GGA-PBE predicts that HfNbN$_2$ in P$\bar{6}$m2, No. 187 (at 5 GPa) has a calculated band gap of 0.00 eV.
GGA-PBEsol predicts that Li2RuAl in F-43m has a calculated band gap of 0.00 eV.
revPBE gives Sc2GaN3 in Immm (+2.4% uniaxial strain along [100]) a calculated band gap of 0.86 eV.
PBEsol+D3(BJ) gives H$_2$SeO$_3$ in P1, No. 1 (at 2 GPa) a calculated band gap of 3.48 eV.